Computed values

formula & case & method & remark & O 1s binding energy shift without final-state effects, relative to the O average in the defect-free film [eV] & initial-state contribution to the O 1s binding energy shift, referenced to the same atom with no defect present [eV] \\
\hline
non-crystalline In–Ga–Zn oxide with [In]:[Ga]:[Zn] = 1:3:2 & O atom (neighbours Ga at 1.82 Å (which has 4 O), Zn at 1.96 Å (5 O), Ga at 2.01 Å (5 O), Zn at 2.28 Å (4 O); 3.37 Å from the defect) at interstitial H (charge -1; as H on metal; nearest metals In at 1.8 Å, Zn at 2.2 Å, Zn at 2.9 Å, Zn at 2.9 Å and Ga at 3.1 Å) & DFT (r2SCAN) & not checked against measurements; a learned potential made the glass; usually not the lowest form at this charge; includes a lasting rearrangement of the glass; without the cell's charged background, about 0.2 eV higher per unit of positive charge; with the core hole its sign may differ & 0.33 & -0.83 \\
amorphous InGaZnO4 & O atom (bonded to 1 In, 1 Ga and 1 Zn; 3.77 Å from the defect) at interstitial H (charge -1; as H on metal; nearest metals Zn at 1.8 Å, In at 2.0 Å, Ga at 2.8 Å, Ga at 3.1 Å and In at 3.2 Å) & DFT (r2SCAN) & not checked against measurements; a learned potential made the glass; usually not the lowest form at this charge; without the cell's charged background, about 0.2 eV higher per unit of positive charge; with the core hole its sign may differ & -0.56 & 0.05 \\